Computed values

Pr3Os in Pnma | r2SCAN | states at Fermi level with spin-orbit coupling: 0.92 per eV per atom
Sr2LaPt in P4/nmm | r2SCAN | states at Fermi level with spin-orbit coupling: 0.71 per eV per atom